DFT results

orthorhombic CaH2 by DFT (r2SCAN) → hole eff. mass (directional harmonic avg.) 1.578 m0